Calculated properties

ordered Sn₀.₃₇₅Si₀.₅Ge₀.₁₂₅ [R3] by DFT-LDA (remark: doubtful: it includes the strain energy of another functional's geometry) -> mixing enthalpy with respect to R3 Sn₃Ge₅ and R3 Sn₃Si₅ 11.05 meV atom⁻¹